BEEF-vdW predicts that Mo2TiTe6 in #12 has a mean atomic volume of 27.9 Å3/atom.
HSE06 hybrid DFT gives Sr3Sc4O9 in #148 a mean atomic volume of 13.6 Å3/atom.
r2SCAN meta-GGA predicts that InSiO3 in #162 has a mean atomic volume of 13.5 Å3/atom.
SOGGA predicts that MoV2TaC4 in Pmm2 has a mean atomic volume of 9.7 Å3/atom.